Calculated properties

When Lu₂AgTl (Fm-3m, no. 225) is calculated with GGA-PBEsol, the density of states within about 0.2 eV of the Fermi level is 0.664 states/eV per atom and the mean Fermi velocity is 3.115 10⁵ m/s.
When MgPd₂Sn₂ (P4/nmm, no. 129) is calculated with GGA-PBEsol, the volume is 20.4 Å³/atom.
We ran rev-vdW-DF2 on NbReS₂Se₂ (P-6m2, no. 187) (+2% strain applied along the [1-100] axis) and found that its density of states within about 0.2 eV of the Fermi level is 0.738 states/eV per atom, its energy relative to the unstrained cell is 2.500 meV/atom and its uniaxial stress, positive in tension is 1.929 GPa.
When MgH2MoO5 (P-1) (+1% uniaxial strain along [001]) is calculated with GGA-PBE, the energy relative to the unstrained cell is 0.210 meV/atom and the uniaxial stress, positive in tension is 0.835 GPa.